Simulation summary

We ran r²SCAN+rVV10 on Fe2MoTe6 [C2/m] and found that its mean distance d_avg of the 8 nearest atoms from the Fe site is 2.736 Å. We ran r²SCAN on Mo5Fe [C2/m] and found that its mean distance d_avg of the 8 nearest atoms from the Fe site is 2.698 Å.